Within DFT-r2SCAN, LiCuF4 [I4/mcm, tetragonal] is found to have a static relative permittivity of 16.4.
Within r2SCAN+rVV10, NaZn2Cl5 [P21] is found to have a static relative permittivity of 5.4.
BaAgP [P63/mmc, hexagonal] was studied in r2SCAN+rVV10, where its static relative permittivity equals 21.0.
Within DFT-r2SCAN, berlinite (aluminium orthophosphate) [P3121, trigonal] is found to have a static relative permittivity of 4.5. Experimentally, AlPO4 (P3121) has a static permittivity of 4.73 (berlinite, single crystal, in the basal plane, constant stress).
BiSbSe2S [Pnma, orthorhombic] was studied in r2SCAN+rVV10, where its static relative permittivity equals 64.6.
NaAuS2 [Amm2] was studied in DFT-r2SCAN, where its static relative permittivity equals 10.3.
Within DFT-r2SCAN, AgSCN [C2/c] is found to have a static relative permittivity of 10.8.
Within r2SCAN+rVV10, CdTaVO6 [Cm, monoclinic] is found to have a static relative permittivity of 95.5.